According to r²SCAN+rVV10, MnNb2Rh3 (space group P4/mmm, tetragonal) (remark: not the ground state) has a V/N of 15.0 Å^3/atom. According to TM, CaLa2GeN (space group P4/mmm, tetragonal) has a near-Fermi-level density of states (DOS, window half-width ≈ 0.2 eV) of 0.450 states/eV per atom. At the EAM (force field) level, Co3Ni5 (space group P2/m, monoclinic) shows a Voigt–Reuss–Hill shear modulus of 76.59 GPa, a Young's modulus (Voigt–Reuss–Hill average) of 201.1 GPa, a νH of 0.313, a polycrystalline longitudinal elastic wave velocity vl of 5.629 km s⁻¹, a vt (polycrystal) of 2.937 km s⁻¹ and a θD from the mean sound velocity of 440.0 K. At the HSE06 hybrid DFT level, Rb2AgBi (space group Cmcm, orthorhombic) (remark: without LO-TO splitting) shows a highest Γ-point phonon frequency of 161 cm-1. At the DFT (PBEsol) level, InGeSbTe3 (space group P3m1, trigonal) (remark: without LO-TO splitting) shows a highest Γ-point phonon frequency of 153 cm-1. At the DFT-LDA level, Sc2Al3AgSe8 (space group Imm2, orthorhombic) (remark: doubtful: the gap is so narrow that the bands may be inverted) shows an electron band mass of 0.17 m_0. According to DFT (PBEsol), Pb2CdS2Se (space group Cm) (+1% biaxial strain in the (001) plane) has a V/N of 25.8 Å^3/atom. At the OFR2 level, SrYAl4 (space group F-43m, cubic) (-1% biaxial strain in the (110) plane) shows a calculated band gap Eg of 0.00 eV. According to r2SCAN meta-GGA, Sc3Ru2Ir (space group P4/mmm, tetragonal) (on the lattice of Sc3Ru2Ni) (remark: doubtful) has an isotropically averaged Drude plasma energy of 6.574 eV and a Drude plasma frequency for light polarized in the basal plane of 6.519 eV. At the r2SCAN meta-GGA level, CsClF6 (space group R-3m, rhombohedral) (+1% uniaxial strain along [11-20]) (remark: without LO-TO splitting) shows a highest Γ-point phonon frequency of 598 cm-1. At the HSE06+D3(BJ) level, PN2F5 (space group P1) (at 3 GPa) (remark: without LO-TO splitting) shows a highest Γ-point phonon frequency of 2482 cm-1. At the r2SCAN meta-GGA level, La3O4I (space group P4/mmm, tetragonal) (remark: doubtful) shows a hole effective mass (harmonic mean over directions) of 2.110 m_0. At the DFT-LDA level, Ag4Cu2Ga (space group I4/mmm, tetragonal) shows a calculated band gap Eg of 0.00 eV. According to rSCAN, AgAl (space group P2_13, cubic) has a calculated band gap Eg of 0.00 eV. According to DFT (PBEsol), Mn2CoGa (space group F-43m, cubic) (+1.2% biaxial strain in the (001) plane) (remark: doubtful) has a lowest zone-centre optic mode frequency (negative when imaginary) of 215.7 cm-1. According to DFT (PBEsol), Sr2CaS3 (space group P-3m1) (remark: without LO-TO splitting) has a highest Γ-point phonon frequency of 289 cm-1. At the DFT (PBEsol) level, NaLiCoSnO4 (space group P2/m) shows a near-Fermi-level density of states (DOS, window half-width ≈ 0.4 eV) of 0.368 states/eV per atom, an electron spin polarization in an energy window around EF of -82.34 %, a Voigt–Reuss–Hill shear modulus of 49.77 GPa, a Young's modulus (Voigt–Reuss–Hill average) of 128.3 GPa, an ω_max(Γ) of the simulation cell of 520.7 cm-1 and a largest on-site spin moment of 2.526 μ_B. At the HSE06 hybrid DFT level, Zn3CdSeS2Te (space group Cm, monoclinic) shows a Zn–neighbour distance averaged over the 4 closest atoms of 2.482 Å and a Cd–neighbour distance averaged over the 4 closest atoms of 2.593 Å. At the r2SCAN meta-GGA level, AlGaN2 (space group P4/mmm, tetragonal) (3 + 3 superlattice) shows a calculated band gap Eg of 2.16 eV. At the DFT (PBEsol) level, Sr2Al3Sn (space group R-3m, rhombohedral) shows a lowest zone-centre optic mode frequency (negative when imaginary) of 97.99 cm-1, a 300 K lattice-scattering resistivity in the basal plane of 27.14 μΩ cm, a phonon resistivity ρph parallel to c at T = 300 K of 24.62 μΩ cm, an EPC constant λ of 0.512 and an electronic MFP λe (T = 300 K) of 6.962 nm. At the r²SCANh level, HfSiO4 (space group I41/amd) shows a calculated band gap Eg of 6.96 eV. Experiment gives HfSiO4 (amorphous) a band gap of 6.0 eV. At the r²SCAN+D3(BJ) level, BeHg3S2Se2 (space group Fmm2, orthorhombic) shows an electron band mass of 0.07 m_0. At the PET-OMat-S (machine-learned potential) level, Pt6AuAs (space group Fm-3m, cubic) shows a Voigt–Reuss–Hill shear modulus of 17.96 GPa, a Young's modulus (Voigt–Reuss–Hill average) of 52.36 GPa, a stiffness matrix element C11 of 217.2 GPa, a stiffness matrix element C12 of 198.8 GPa, a stiffness matrix element C44 of 27.99 GPa and a νH of 0.457. At the r²SCAN+D3(BJ) level, BaNb2O6 (space group C2/m, monoclinic) shows an electron band mass of 1.10 m_0.